DFT results

formula, symmetry, system, functional, remark, result
alpha-aluminum oxide, "R-3c, No. 167", "Cl-on-O substitution, charge +1, no free-carrier scattering, 1e20 defects/cm³", PBEsol (partly with r2SCAN force constants) + T-matrix and Boltzmann transport, the same calculation in r2SCAN missed its lab check on dopants that give free carriers; the defect's scattering is probably a little low, mean phonon relaxation rate due to defect scattering at 2 THz 0.32 ns⁻¹; mean phonon relaxation rate due to defect scattering at 3 THz 1.8 ns⁻¹; mean phonon relaxation rate due to defect scattering at 4 THz 7.7 ns⁻¹; mean phonon relaxation rate due to defect scattering at 6 THz 120 ns⁻¹; mean phonon relaxation rate due to defect scattering at 8 THz 130 ns⁻¹; mean phonon relaxation rate due to defect scattering at 12 THz 130 ns⁻¹
cubic boron arsenide, -, "H interstitial, charge -1, no free-carrier scattering, 1e20 defects/cm³", PBEsol (partly with r2SCAN force constants) + T-matrix and Boltzmann transport, "the same calculation in r2SCAN missed its lab check on dopants that give free carriers; from a small supercell, whose images affect the defect strongly", mean phonon relaxation rate due to defect scattering at 1.5 THz 0.26 ns⁻¹; mean phonon relaxation rate due to defect scattering at 2 THz 0.90 ns⁻¹; mean phonon relaxation rate due to defect scattering at 3 THz 7.3 ns⁻¹; mean phonon relaxation rate due to defect scattering at 4 THz 36 ns⁻¹; mean phonon relaxation rate due to defect scattering at 6 THz 35 ns⁻¹; mean phonon relaxation rate due to defect scattering at 8 THz 32 ns⁻¹
zincblende silicon carbide, -, "Te-on-C substitution, charge +2, no free-carrier scattering, 1e20 defects/cm³", HSE06 (partly with r2SCAN force constants) + T-matrix and Boltzmann transport, the same calculation in r2SCAN missed its lab check on dopants that give free carriers; the defect's scattering is probably a little low, mean phonon relaxation rate due to defect scattering at 2 THz 1.9 ns⁻¹; mean phonon relaxation rate due to defect scattering at 3 THz 27 ns⁻¹; mean phonon relaxation rate due to defect scattering at 4 THz 690 ns⁻¹; mean phonon relaxation rate due to defect scattering at 6 THz 86 ns⁻¹; mean phonon relaxation rate due to defect scattering at 8 THz 120 ns⁻¹; mean phonon relaxation rate due to defect scattering at 12 THz 120 ns⁻¹
boron nitride, "F-43m, No. 216", "Be-on-B substitution, charge -1, no free-carrier scattering, 1e20 defects/cm³", r2SCAN + T-matrix and Boltzmann transport, this method missed its lab check on dopants that give free carriers; the defect's scattering is probably a little low, mean phonon relaxation rate due to defect scattering at 3 THz 0.013 ns⁻¹; mean phonon relaxation rate due to defect scattering at 4 THz 0.043 ns⁻¹; mean phonon relaxation rate due to defect scattering at 6 THz 0.23 ns⁻¹; mean phonon relaxation rate due to defect scattering at 8 THz 0.80 ns⁻¹; mean phonon relaxation rate due to defect scattering at 12 THz 5.7 ns⁻¹; mean phonon relaxation rate due to defect scattering at 16 THz 27 ns⁻¹
alpha-gallium(III) oxide, -, "P-on-Ga substitution, neutral, 1e20 defects/cm³", HSE06 (partly with r2SCAN force constants) + T-matrix and Boltzmann transport, the same calculation in r2SCAN missed its lab check, mean phonon relaxation rate due to defect scattering at 1.5 THz 1.7 ns⁻¹; mean phonon relaxation rate due to defect scattering at 2 THz 6.3 ns⁻¹; mean phonon relaxation rate due to defect scattering at 3 THz 68 ns⁻¹; mean phonon relaxation rate due to defect scattering at 4 THz 100 ns⁻¹; mean phonon relaxation rate due to defect scattering at 6 THz 110 ns⁻¹; mean phonon relaxation rate due to defect scattering at 8 THz 140 ns⁻¹
3C-gallium(III) phosphide, -, "Mo-on-Ga substitution, charge -1, no free-carrier scattering, 1e20 defects/cm³", r2SCAN + T-matrix and Boltzmann transport, this method missed its lab check on dopants that give free carriers; the defect's scattering is probably a little low, mean phonon relaxation rate due to defect scattering at 0.5 THz 0.0034 ns⁻¹; mean phonon relaxation rate due to defect scattering at 1 THz 0.049 ns⁻¹; mean phonon relaxation rate due to defect scattering at 1.5 THz 0.23 ns⁻¹; mean phonon relaxation rate due to defect scattering at 2 THz 1.1 ns⁻¹; mean phonon relaxation rate due to defect scattering at 3 THz 20 ns⁻¹
rutile germania, "P4_2/mnm, No. 136", "F-on-O substitution, charge +1, no free-carrier scattering, 1e20 defects/cm³", HSE06 (partly with r2SCAN force constants) + T-matrix and Boltzmann transport, the same calculation in r2SCAN missed its lab check on dopants that give free carriers; the defect's scattering is probably a little low, mean phonon relaxation rate due to defect scattering at 1.5 THz 0.10 ns⁻¹; mean phonon relaxation rate due to defect scattering at 2 THz 0.36 ns⁻¹; mean phonon relaxation rate due to defect scattering at 3 THz 2.4 ns⁻¹; mean phonon relaxation rate due to defect scattering at 4 THz 11 ns⁻¹; mean phonon relaxation rate due to defect scattering at 6 THz 24 ns⁻¹; mean phonon relaxation rate due to defect scattering at 8 THz 47 ns⁻¹
zincblende boron phosphide, -, "Mg interstitial, charge +2, no free-carrier scattering, 1e20 defects/cm³", PBEsol (partly with r2SCAN force constants) + T-matrix and Boltzmann transport, "the same calculation in r2SCAN missed its lab check on dopants that give free carriers; from a small supercell, whose images affect the defect strongly", mean phonon relaxation rate due to defect scattering at 1.5 THz 0.054 ns⁻¹; mean phonon relaxation rate due to defect scattering at 2 THz 0.18 ns⁻¹; mean phonon relaxation rate due to defect scattering at 3 THz 1.0 ns⁻¹; mean phonon relaxation rate due to defect scattering at 4 THz 4.0 ns⁻¹; mean phonon relaxation rate due to defect scattering at 6 THz 42 ns⁻¹; mean phonon relaxation rate due to defect scattering at 8 THz 110 ns⁻¹
zincblende gallium(III) arsenide, "F-43m, No. 216", "Sr-on-Ga substitution, charge -1, Sr relaxed off the site, no free-carrier scattering, 1e20 defects/cm³", HSE06 (partly with r2SCAN force constants) + T-matrix and Boltzmann transport, "the same calculation in r2SCAN missed its lab check on dopants that give free carriers; the defect's scattering is probably a little low; from a small supercell, whose images affect the defect strongly", mean phonon relaxation rate due to defect scattering at 0.5 THz 0.28 ns⁻¹; mean phonon relaxation rate due to defect scattering at 1 THz 69 ns⁻¹; mean phonon relaxation rate due to defect scattering at 1.5 THz 92 ns⁻¹; mean phonon relaxation rate due to defect scattering at 2 THz 93 ns⁻¹; mean phonon relaxation rate due to defect scattering at 3 THz 64 ns⁻¹; mean phonon relaxation rate due to defect scattering at 4 THz 30 ns⁻¹
ZB indium(III) arsenide, -, "N-on-As substitution, neutral, 1e20 defects/cm³", PBEsol (partly with r2SCAN force constants) + T-matrix and Boltzmann transport, the same calculation in r2SCAN missed its lab check; the host's gap nearly or wholly closes in this functional, mean phonon relaxation rate due to defect scattering at 0.5 THz 0.037 ns⁻¹; mean phonon relaxation rate due to defect scattering at 1 THz 1.9 ns⁻¹; mean phonon relaxation rate due to defect scattering at 1.5 THz 45 ns⁻¹; mean phonon relaxation rate due to defect scattering at 2 THz 67 ns⁻¹
zincblende indium(III) phosphide, -, "Ga-on-In substitution, neutral, 1e20 defects/cm³", HSE06 (partly with r2SCAN force constants) + T-matrix and Boltzmann transport, the same calculation in r2SCAN missed its lab check, mean phonon relaxation rate due to defect scattering at 0.5 THz 0.011 ns⁻¹; mean phonon relaxation rate due to defect scattering at 1 THz 0.26 ns⁻¹; mean phonon relaxation rate due to defect scattering at 1.5 THz 2.5 ns⁻¹; mean phonon relaxation rate due to defect scattering at 2 THz 15 ns⁻¹; mean phonon relaxation rate due to defect scattering at 3 THz 58 ns⁻¹
diamond (carbon), -, "N at a substitutional site, charge +1, no free-carrier scattering, 1e20 defects/cm³", r2SCAN + T-matrix and Boltzmann transport, this method missed its lab check on dopants that give free carriers, mean phonon relaxation rate due to defect scattering at 4 THz 0.0072 ns⁻¹; mean phonon relaxation rate due to defect scattering at 6 THz 0.038 ns⁻¹; mean phonon relaxation rate due to defect scattering at 8 THz 0.13 ns⁻¹; mean phonon relaxation rate due to defect scattering at 12 THz 0.75 ns⁻¹; mean phonon relaxation rate due to defect scattering at 16 THz 3.6 ns⁻¹; mean phonon relaxation rate due to defect scattering at 24 THz 21 ns⁻¹
wurtzite gallium(III) nitride, "P6_3mc, No. 186", "La-on-Ga substitution, neutral, 1e20 defects/cm³", HSE06 (partly with r2SCAN force constants) + T-matrix and Boltzmann transport, "the same calculation in r2SCAN missed its lab check; from a small supercell, whose images affect the defect strongly", mean phonon relaxation rate due to defect scattering at 1 THz 0.39 ns⁻¹; mean phonon relaxation rate due to defect scattering at 1.5 THz 3.1 ns⁻¹; mean phonon relaxation rate due to defect scattering at 2 THz 27 ns⁻¹; mean phonon relaxation rate due to defect scattering at 3 THz 190 ns⁻¹; mean phonon relaxation rate due to defect scattering at 4 THz 61 ns⁻¹; mean phonon relaxation rate due to defect scattering at 6 THz 50 ns⁻¹
cubic aluminium phosphide, -, "Co-on-Al substitution, charge -1, 3 unpaired electrons, no free-carrier scattering, 1e20 defects/cm³", r2SCAN + T-matrix and Boltzmann transport, this method missed its lab check on dopants that give free carriers; the defect's scattering is probably a little low; leaves out scattering by the defect's spin or reorientation, mean phonon relaxation rate due to defect scattering at 1 THz 0.070 ns⁻¹; mean phonon relaxation rate due to defect scattering at 1.5 THz 0.42 ns⁻¹; mean phonon relaxation rate due to defect scattering at 2 THz 1.8 ns⁻¹; mean phonon relaxation rate due to defect scattering at 3 THz 24 ns⁻¹; mean phonon relaxation rate due to defect scattering at 4 THz 60 ns⁻¹; mean phonon relaxation rate due to defect scattering at 6 THz 50 ns⁻¹
bixbyite indium(III) oxide, "Ia-3, No. 206", "N-on-O substitution, charge +3, 2 unpaired electrons, N relaxed off the site, no free-carrier scattering, 1e20 defects/cm³", r2SCAN + T-matrix and Boltzmann transport, "this method missed its lab check on dopants that give free carriers; the defect's scattering is probably a little low; leaves out scattering by the defect's spin or reorientation; rough, as an atom is too loosely held to be harmonic", mean phonon relaxation rate due to defect scattering at 0.5 THz 0.63 ns⁻¹; mean phonon relaxation rate due to defect scattering at 1 THz 18 ns⁻¹; mean phonon relaxation rate due to defect scattering at 1.5 THz 140 ns⁻¹; mean phonon relaxation rate due to defect scattering at 2 THz 79 ns⁻¹; mean phonon relaxation rate due to defect scattering at 3 THz 110 ns⁻¹; mean phonon relaxation rate due to defect scattering at 4 THz 110 ns⁻¹
rutile SnO2, P42/mnm, "Er on Sn's site, charge -1, no free-carrier scattering, 1e20 defects/cm³", r2SCAN + T-matrix and Boltzmann transport, this method missed its lab check on dopants that give free carriers; the defect's scattering is probably a little low, mean phonon relaxation rate due to defect scattering at 1.5 THz 1.6 ns⁻¹; mean phonon relaxation rate due to defect scattering at 2 THz 73 ns⁻¹; mean phonon relaxation rate due to defect scattering at 3 THz 49 ns⁻¹; mean phonon relaxation rate due to defect scattering at 4 THz 46 ns⁻¹; mean phonon relaxation rate due to defect scattering at 6 THz 56 ns⁻¹; mean phonon relaxation rate due to defect scattering at 8 THz 62 ns⁻¹